Simulation summary

We ran r2SCAN+rVV10 on the ligand transfer F* + AlCl3 → Cl* + AlFCl2, which hands Cl to a top Al atom (originally bonded to 4 F and 2 O) on AlOF in the amorphous phase (simulation cell with a 1.39 nm² cross-section parallel to the surface) (remark: one site of one small amorphous model; the starting site has a lower form) and found that its product-state length of the new Cl-Al bond is 2.60 Å.